| Compound | Symmetry | System | Functional | Shortest distance from S to the nearest S [Å] | Shortest distance from S to the nearest Si [Å] | Shortest distance from S to the nearest Ni [Å] | Shortest distance from Si to the nearest Si [Å] | Shortest distance from Si to the nearest Ni [Å] | Shortest distance from Ni to the nearest Ni [Å] |
|---|---|---|---|---|---|---|---|---|---|
| NiSi | Pnma | randomly placed S atoms on Si sites, 6.2 per 100 lattice sites, or 12% of the Si sites | DFT (PBEsol) | 2.84 | 2.67 | 2.17 | 2.57 | 2.23 | 2.51 |